First-principles data

Ca4ZnCoSi4O14 (space group P-4)
functional: r²SCAN+U and HSE06
high-frequency relative permittivity: 2.81
lattice contribution to the static dielectric constant: 8.17
refraction index: 1.68
birefringence Δn: 0.015
normal-incidence reflectance below the band gap: 0.064
clamped-ion polarisability: 27.4 Å³ per formula unit

LuNbO4 (space group P2/c), at 300 K
functional: r2SCAN
κ$_L$ ∥ a (within one 100 nm grain): 4.0 W m⁻¹ K⁻¹
intragrain lattice thermal conductivity along b for a grain size of 100 nm: 3.6 W m⁻¹ K⁻¹
lattice thermal conductivity along the c axis within a single 100 nm grain: 4.8 W m⁻¹ K⁻¹

PtSnSe$_4$ (space group C2/m, #12)
functional: r²SCAN+rVV10
1D u$_{rms}$(Pt) at 298 K: 0.074 Å
1D u$_{rms}$(Sn) at 298 K: 0.095 Å
1D u$_{rms}$(Se) at 298 K: 0.090 Å

Pb$_2$ZrTiO$_6$ (space group Cm, #8)
functional: r2SCAN
frequency-pressure slope of the highest phonon mode: 6.8 cm-1/GPa
Gruneisen parameter of the highest phonon mode: 1.06
K: 113 GPa
experiment: PbZr0.5Ti0.5O3 (alloy): bulk modulus = 76 GPa (ceramic, sample possibly porous)